Computed values

Formula & Case & Method & Remark & BE(Pt 4f7/2) relative to the Fermi edge with single-line experimental calibration [eV] \\
\hline
clean Ta(110) surface & Pt atom (in C8H13Pt; bonded to 3 C, and to 4 Ta of the surface) of reacted Pt(MeCp)Me3 (split into C8H13Pt (on Ta) and CH3 (on Ta)), adsorbed at a surface density of 0.81 × 10¹⁴ per cm² & RPBE ΔSCF on r2SCAN+rVV10 geometries & its lab check passed, but had no case like this; its calibration, in a metal, may not carry over; other products may be lower; less sure for a transition metal in a compound & 72.31 \\